Simulation summary

Within r2SCAN, ordered ZnSe0.2S0.8 (R3m) is found to have a r2SCAN high-frequency relative permittivity of 5.63.